{"compound": "MgAl2O4 spinel", "space_group": "Fd-3m, #227", "system": "Be-on-Mg substitution", "method": "r2SCAN with HSE06 band edges + a polaron self-interaction correction", "zero phonon line (electron capture at charge +1) [eV]": 6.02, "relaxation energy (electron capture at charge +1) [eV]": 1.75, "mean phonon energy (electron capture at charge +1) [meV]": 69, "lower bound on the Huang Rhys factor (electron capture at charge +1)": 25.3, "classical barrier to nonradiative capture (electron capture at charge +1) [eV]": 2.61, "emission width at 300 K (electron capture at charge +1) [eV]": 0.88}
{"compound": "rutile GeO2", "space_group": "P42/mnm, #136", "system": "As-on-Ge substitution, charge 0, spin 1/2, about D2h symmetry, nucleus: As with 6 O at 1.93 to 1.96 Å, part of the defect and with the most spin", "method": "PBEsol on HSE06 geometries", "remark": "this charge is never the stable one; the isotropic part lacks core polarization; in a test radical the isotropic part was over 25% off the all-electron value", "isotropic ⁷⁵As hyperfine coupling a [MHz]": 6190, "axial ⁷⁵As hyperfine coupling b (A∥ = a + 2b) [MHz]": -1.64}
{"compound": "monolayer Pb2SSe in the SnS structure, Pb and S on top, Pb and Se at the bottom", "system": "uniform switching path, fixed lattice constants, at the barrier top", "method": "r2SCAN+rVV10", "remark": "not checked against measurements", "shortest Pb-S distance (Pb with 5 neighbors) [Å]": 2.67, "longest Pb-S distance (Pb with 5 neighbors) [Å]": 3.19, "shortest Pb-Se distance (Pb with 5 neighbors) [Å]": 2.78, "longest Pb-Se distance (Pb with 5 neighbors) [Å]": 3.08}
{"compound": "Al3Ir", "space_group": "P63/mmc, #194", "system": "free-standing (10-10) slab, 1.2 nm thick,, 10 atomic planes thick, aluminum outermost on each side", "method": "DFT-r2SCAN", "remark": "this method missed its lab check on elements' work functions; partly reconstructed from the ideal cut", "work function [eV]": 4.19}
{"compound": "one Ga atom on free-standing monolayer 1T-HfSe2 with two Se vacancies, one in each face and as close as they can be", "method": "RPBE on r2SCAN+rVV10 geometries", "remark": "not checked against measurements; may not be converged; the empty opening is metastable; assumes that the spin changes freely; leaving the opening costs more", "barrier to pass through the sheet from where it lands [eV]": 0.42}
{"compound": "tungsten grain-boundary diffusion along the CSL Σ5 (210)[001] symmetric tilt boundary in face-centred cubic iridium", "method": "RPBE", "remark": "the same calculation in r2SCAN missed its lab check", "energy of the substitutional W above the most stable state of W there [eV]": 0.00, "energy of the pair of substitutional W and a vacancy on Ir sites above the most stable state of W there [eV]": 1.19, "energy of the W interstitial or interstitialcy above the most stable state of W there [eV]": 1.69}
{"compound": "the reaction Co(tmeda)Cl* → CoCl* + tmeda* on Co/Si-terminated CoSi(100)", "system": "tmeda: tetramethylethylenediamine", "method": "harmonic transition-state theory on optB88-vdW//rev-vdW-DF2", "remark": "the same calculation in rev-vdW-DF2 missed its lab check on barriers", "log10 of the forward rate constant in s⁻¹ (200 °C)": 7.7, "log10 of the forward rate constant in s⁻¹ (300 °C)": 8.7, "log10 of the forward rate constant in s⁻¹ (400 °C)": 9.5, "log10 of the backward rate constant in s⁻¹ (300 °C, per site at unit coverages)": 8.8}
{"compound": "Si-C bond cleavage of the Si(OH)3-CH2F cluster by the HF2⁻ anion in aqueous solution (pristine or plasma-exposed low-k film model)", "system": "1 M etchant, 3 more waters treated explicitly, associative channel", "method": "DLPNO-CCSD(T)/CBS//B3LYP-D4 plus ωB97M-V/SMD solvation", "remark": "this method missed its lab check", "Gibbs energy of the reactant complex relative to the separated reactants (25 °C) [kJ/mol]": 10.9, "Gibbs energy of the first transition state relative to the separated reactants (Si-F forms and H transfer, 25 °C) [kJ/mol]": 38.5, "Gibbs energy of the intermediate relative to the separated reactants (adduct, 25 °C) [kJ/mol]": 28.6, "Gibbs energy of the second transition state relative to the separated reactants (Si-C breaks and H transfer, 25 °C) [kJ/mol]": 135.0, "Gibbs energy of the product complex relative to the separated reactants (25 °C) [kJ/mol]": -115.8}
{"compound": "clean GaN(10-10)", "system": "O atom (in C3H7O; bonded to C, and to Ga of the surface) of reacted iPrOH (split into C3H7O (on Ga) and H (on N)), coverage = 1.01/nm2", "method": "r2SCAN+rVV10", "remark": "other products may be lower", "bond length O-C [Å]": 1.42, "bond length O-Ga (to the surface) [Å]": 1.80, "height above the adsorbate-free surface's top heavy atom [Å]": 1.9}
{"compound": "Ta", "space_group": "Im-3m, #229", "system": "P hopping between interstitial positions, P2 pressure of 1 bar, dilute limit assumed, compound phases excluded", "method": "r2SCAN+rVV10 + harmonic transition-state theory on rescaled r2SCAN geometries and vibrations", "remark": "not checked against measurements; beyond the dilute limit, so only a formal value", "log10 of the permeability in atoms/(m s) (100 °C)": 17.6, "log10 of the permeability in atoms/(m s) (400 °C)": 17.8, "log10 of the permeability in atoms/(m s) (800 °C)": 18.0}
{"compound": "amorphous LaAlO3", "system": "reaction Al-O + H2S → Al-SH + H-O of one molecule with one Al-O bond, at one 1.78 Å bond picked as typical, with the attacked Al bonded to 4 O, and the leaving O to 2 Al and 2 La at angles of 95°, 100° and 135° to the bond, in the product", "method": "r2SCAN+rVV10", "remark": "a learned potential made the glass; other bonds change too; the molecule falls apart with no barrier", "distance from the attacked Al to the leaving O [Å]": 3.55, "distance from the attacked Al to the molecule's S [Å]": 2.43, "distance from the molecule's S to the transferred H [Å]": 2.35, "distance from the leaving O to the transferred H [Å]": 0.97}
{"compound": "gaseous InMe2(iPr)", "system": "name: isopropyldimethylindium", "method": "binary-encounter-Bethe (BEB) theory on G0W0 levels//ωB97X-D3(BJ)", "remark": "not checked against measurements", "total electron-impact ionization cross section at 70 eV [Å²]": 20.7, "total electron-impact ionization cross section at 100 eV [Å²]": 20.0, "total electron-impact ionization cross section at 200 eV [Å²]": 15.8, "total electron-impact ionization cross section at 500 eV [Å²]": 9.36, "total electron-impact ionization cross section at 1000 eV [Å²]": 5.70}
{"compound": "bilayer of GaSe-type Ga2SeTe (Te-Ga-Ga-Se from the bottom) on ZrSe2 sliding from AbC AbbA to AbC BccB stacking", "system": "stacking written from the bottom layer up, anion sites capitalized, lattice mismatch fully accommodated by strain", "method": "r2SCAN+rVV10", "remark": "not checked against measurements", "lattice constant [Å]": 3.854, "biaxial strain of the ZrSe2 layer [%]": 1.65, "biaxial strain of the GaSe-type Ga2SeTe (Te-Ga-Ga-Se from the bottom) layer [%]": -1.54, "magnitude of the electrostatic potential step across a lone GaSe-type Ga2SeTe layer on this lattice [V]": 0.336}
{"compound": "a-SiO2 surface with an areal OH density of 4.1 × 10¹⁴ cm⁻²", "system": "reaction O-H* + SiMe4 → O-SiMe3* + CH4 (first ligand exchange), 1.45 nm² supercell", "method": "transition-state theory on r2SCAN+rVV10", "remark": "this method missed its lab check on barriers; one patch of a glass that a learned potential made; the reference surface relaxed to a lower form", "log10 of the rate constant of crossing the barrier in s⁻¹ (from the adsorbed state, 300 °C)": -0.3, "log10 of the rate constant of crossing the barrier in s⁻¹ (from the adsorbed state, 400 °C)": 1.7}
{"compound": "amorphous H12Si108 (a-Si:H, 10 at.% H)", "system": "reaction Si-H + H2S → Si-SH + H2 of one molecule with one Si-H bond, one bond, 1.5 Å, low-TS site, attacked Si: 1 H, 3 Si, leaving H: 1 Si", "method": "PBE0-D3(BJ) on r2SCAN+rVV10 geometries", "remark": "a learned potential made the glass", "calculated gap of the cell at Γ (before the molecule comes) [eV]": 2.23, "calculated gap of the cell at Γ (with the molecule beside it, before it reacts) [eV]": 2.17, "calculated gap of the cell at Γ (in the product) [eV]": 2.21}
{"compound": "adsorbate-free Co(0001)", "system": "reaction AlCl3 → AlCl2* + Cl* (dissociative adsorption), 0.84 nm² surface cell", "method": "rev-vdW-DF2//r2SCAN+rVV10", "remark": "not checked against measurements", "adsorption energy before reaction (negative if bound) [eV]": -1.78, "reaction energy (from the separated reactants to the product, at the best site found) [eV]": -1.92}
{"compound": "H atom transfer from adsorbed CH3CCHCCH to the Al-terminated NiAl(100) surface, leaving CH2CCHCCH*", "method": "rev-vdW-DF2", "remark": "this method missed its lab check", "activation barrier from the adsorbed reactant [eV]": 0.89}
{"compound": "NF3 adsorbed on Si(111), with one CH3 on each top Si atom", "system": "coverage 0.87 per nm², intact", "method": "r2SCAN+rVV10", "shortest nonbonded distance from adsorbate F to surface H [Å]": 2.75, "largest change in F-N bond length on adsorption [Å]": 0.003}
{"compound": "clean InN(0001)-(2×2) with In adatoms", "system": "reaction Si2H6(g) → SiH3* + SiH3* (dissociative adsorption; SiH3 goes to the In adatom and SiH3 to the In rest atom) at an adatom and the nearest rest atom (bare In and bare In), 1.30 nm² surface cell", "method": "transition-state theory on rev-vdW-DF2//r2SCAN+rVV10", "remark": "r2SCAN+rVV10 missed its lab check on barriers; a lower path may exist; its electronic state is in doubt", "log10 of the rate of crossing the barrier in s⁻¹ (from the gas at 1 Torr, per free site, 400 °C)": -1.3, "log10 of the rate of crossing the barrier in s⁻¹ (from the gas at 1 Torr, per free site, 550 °C)": -0.5, "log10 of the rate of crossing the barrier in s⁻¹ (from the gas at 1 Torr, per free site, 700 °C)": 0.0}
{"compound": "gas-phase dissociative electron attachment e⁻ + BMe2(OtBu) → BMe2 + OtBu⁻", "method": "CCSD(T)//ωB97X-D3(BJ)", "remark": "not checked against measurements", "thermochemical threshold energy at 0 K [eV]": 3.97}
{"compound": "adsorbate-free Pt(111)", "system": "reaction Cu(acac)2 → Cu(acac)* + acac* (dissociative adsorption), 1.07 nm² surface cell", "method": "rev-vdW-DF2//r2SCAN+rVV10", "remark": "not checked against measurements; its electronic state is in doubt", "adsorption energy before reaction (negative if bound) [eV]": -2.25}
{"compound": "RhSi", "space_group": "Pnma, #62", "system": "free-standing (010) slab, 0.77 nm thick,, at 300 K, for charge transport in the [100] direction in a slab of 5 atomic planes", "method": "PBEsol on rescaled r2SCAN geometries", "remark": "not checked against measurements; functionals differ widely on its moments", "ballistic conductance per width [G₀/nm]": 3.21, "ballistic conductance per cross-sectional area [×10¹⁵ S/m²]": 0.324, "ratio to the bulk's ballistic conductance per area": 2.71, "ratio to the bulk's conductivity (at the same constant relaxation time)": 3.66}
{"compound": "Ta2Si", "space_group": "I4/mcm, #140", "system": "free-standing (101) slab, 0.39 nm thick,, 6 atomic layers thick, terminated on each side by Ta 0.34 Å above the next Si plane before relaxation, current in the [010] direction at 300 K", "method": "PBEsol on rescaled r2SCAN geometries", "remark": "not checked against measurements", "ballistic conductance per width (Fermi level shifted by -0.2 eV) [G₀/nm]": 4.41, "ballistic conductance per width (Fermi level shifted by -0.1 eV) [G₀/nm]": 3.98, "ballistic conductance per width (Fermi level shifted by +0.1 eV) [G₀/nm]": 3.42, "ballistic conductance per width (Fermi level shifted by +0.2 eV) [G₀/nm]": 2.79}
{"compound": "w-ZnS:Cd with Cd at 41.7% of cation sites", "system": "zero external stress, random alloy modelled by one Zn28Cd20S48 SQS", "method": "DFT-HSE06", "remark": "not checked against measurements", "longitudinal sound speed along c at open circuit [km/s]": 5.21}
{"compound": "SiH3Cl adsorbed on Ni/Si-terminated NiSi(111) precovered with 2.6 PF3 per nm²", "system": "1.16 nm² cell", "method": "rev-vdW-DF2", "remark": "this method missed its lab check on clean surfaces; an adsorbed state may be short-lived", "adsorption energy (negative if bound) [eV]": -0.35, "change in adsorption energy from the clean surface (positive if weaker) [eV]": 0.00}
{"compound": "homogeneous gas-phase silylation step SiF4 + SiH2Cl2 → SiHCl2SiF3 + HF", "method": "ωB97X-D3(BJ)", "Si-Si distance (new bond in the first product) [Å]": 2.32, "Si-Si Mayer bond order (new bond in the first product)": 0.90, "Hirshfeld charge on the Si at the reaction site in the first product [e]": 0.49, "H-F distance (new bond in the second product) [Å]": 0.93, "H-F Mayer bond order (new bond in the second product)": 0.97}
{"compound": "gaseous SiOF(OH)", "system": "name: fluoro(hydroxo)oxosilicon", "method": "binary-encounter-Bethe (BEB) theory on Hartree-Fock orbitals with an ωB97M-V threshold", "remark": "this method missed its lab check", "peak total electron-impact ionization cross section [Å²]": 6.46}
{"compound": "bare wurtzite ZnO(10-10)", "system": "Si atom (in SiH3; bonded to 3 H, and to O of the surface) of reacted SiH4 (split into SiH3 (on O) and H (on Zn)), coverage 0.75 per nm²", "method": "HSE06 ΔSCF on r2SCAN+rVV10 geometries", "remark": "not checked against measurements; other products may be lower", "core-level Si 2p3/2 binding-energy shift (relative to Si bonded to 4 H in gaseous SiH4) [eV]": -0.31}
{"compound": "Sb_Ru in RuAl(110) (Al/Ru-terminated, site depth 4.2 Å)", "method": "r2SCAN+rVV10 on rescaled rev-vdW-DF2 geometries", "remark": "the same calculation in rev-vdW-DF2 missed its lab check on pure metals; the slab may have a lower magnetic state", "substitution energy (Sb taken from gaseous SbH3 minus 3/2 H2, Ru returned to solid Ru) [eV]": 0.28}
{"compound": "second transition state in the aqueous cleavage of the Si-O bond of Si(CH2CH2CF3)(OH)2-OSiH3 (a cluster model of a low-k film or a silane's monolayer) by HF with H3O⁺", "system": "3 further explicit waters, etchant at 1 mol/L, its parts already together, associative path; at this point: H transfer", "method": "ωB97M-V/SMD//B3LYP-D4", "Si-O Wiberg bond order (bond to the leaving group)": 0.45, "intrinsic atomic orbital charge on the central Si [e]": 1.84, "intrinsic atomic orbital charge on the leaving O [e]": -0.93}
{"compound": "WS2", "system": "recoiling W atom, 2H polytype, bonded to 6 S, 150-atom cell at 0 K, at r2SCAN+rVV10's lattice, kicked along [1 -0.71 -0.29 -0.73], 24° from pointing at a bonded neighbour, on a line that passes 1.0 Å from the S atom 2.2 Å ahead", "method": "r2SCAN molecular dynamics", "remark": "not checked against measurements", "energy stored in the relaxed damage (after a recoil of 18.8 eV) [eV]": 9.56, "energy stored in the relaxed damage (after a recoil of 20.6 eV) [eV]": 9.53}
{"compound": "amorphous gallium zinc oxide with an atomic Ga:Zn ratio of 1:5", "system": "O atom (bonded to 1 Ga and 2 Zn at 1.84 to 1.96 Å), quenched sample no. 5, free of defects", "method": "DFT-r2SCAN", "remark": "such values missed their lab check; a learned potential made the glass", "quadrupole coupling C_Q of ¹⁷O [MHz]": 4.07, "field-gradient asymmetry η": 0.30}